First-principles data

[DFT (PBEsol)] cubic GaLiNa2F6 in Fm-3m (remark: without LO-TO splitting): ω_max(Γ) = 574 cm^-1
[DFT (PBEsol)] monoclinic AlLi2 in C2/m: calculated band gap = 0.0 eV
[rSCAN] orthorhombic VTaC2 in Pmmn: DOS within ~0.2 eV of EF = 0.450 states/eV per atom
[DFT (LDA)] trigonal Hg2SeTe in P3m1: formation energy from the elements = -0.1 eV/atom
[DFT (PBEsol)] YHfRuIr in I4/mmm: aggregate compressional wave velocity VP = 4.458 km s⁻¹, vt (polycrystal) = 2.268 km s⁻¹, Debye temperature from elastic constants = 288.9 K
[DFT (PBEsol)] rhombohedral RhNiF6 in R-3, (0001) biaxial strain, ε = +2.4%: magnetization M = 0.4 μ_B/atom
[PET-OMat-S (machine-learned potential)] hexagonal TiBC in P63/mmc: softest optical mode frequency at q = 0 (negative if unstable) = 164.8 cm^-1
[TM] hexagonal GaTi4N2S in P-6m2: DOS within ~0.2 eV of EF = 0.493 states/eV per atom
[hybrid DFT (HSE06)] monoclinic Ni4PdCo in P2/m (remark: doubtful: it relaxed to a cell whose proportions differ from the given one's by over 8%): magnetization M = 1.0 μ_B/atom
[DFT (PBEsol)] orthorhombic ScVO4 (scandium orthovanadate) in Cmcm: softest optical mode frequency at q = 0 (negative if unstable) = 131.2 cm^-1, ε∞ (isotropic average) = 4.482, isotropically averaged refractive index n(λ → ∞) = 2.117
[DFT (PBEsol)] BeNbOsGa in F-43m (remark: doubtful: the gap is so narrow that the bands may be inverted): effective mass of electrons = 0.52 m_e
[DFT (r2SCAN)] trigonal Sc3Ga5N8 in P3m1, with the lattice vectors of Ga5Al3N8: average nearest-neighbor distance ⟨dNN⟩ = 1.905 Å, mean bond length between the Sc site and its 4 nearest neighbours = 1.978 Å
[DFT (PBEsol)] spinel magnesium indium selenide: formation energy from the elements = -0.7 eV/atom
[PET-OMat-S+D3(BJ) (machine-learned potential)] orthorhombic SnSiO4 in Cmmm, pressurized to 10 GPa: directionally averaged lattice thermal conductivity κL at 300 K = 35.94 W/(m·K), directionally averaged lattice thermal conductivity at 300 K without isotope scattering = 37.56 W/(m·K)
[hybrid DFT (HSE06)] cubic Cd3HgSe4 in P-43m, with the lattice vectors of HgZn3Se4: calculated band gap = 1.4 eV
[DFT (PBEsol)] rhombohedral AlZnCuY in R3m, with the lattice vectors of CaCuZnAl: room-temperature resistivity = 28 uOhm cm
[hybrid DFT (HSE06)] tetragonal In3AuBa in I4mm: softest optical mode frequency at q = 0 (negative if unstable) = 47.57 cm^-1
[vdW-DF2] SrInSn4 in C2/m: DOS within ~0.4 eV of EF = 0.427 states/eV per atom
[DFT (LDA)] orthorhombic Ga2Ru in Fddd, pressurized to 4.5 GPa (remark: without LO-TO splitting): ω_max(Γ) = 311 cm^-1
[SCAN] tetragonal VMgGe in P4/nmm, pressurized to 4 GPa: volume per atom = 16 Å³ per atom
[r²SCAN+rVV10] LaLuInF7 in Amm2: formation energy from the elements = -3.8 eV/atom
[hybrid DFT (HSE06)] tetragonal NiNb in P4/mmm (remark: without LO-TO splitting): ω_max(Γ) = 236 cm^-1
[DFT (PBEsol)] In3Ga2P5 in Imm2: formation energy from the elements = -0.3 eV/atom
[OFR2] monoclinic BiInS2 in P2/c, with the lattice vectors of AlBiS2: DOS within ~0.2 eV of EF = 0.111 states/eV per atom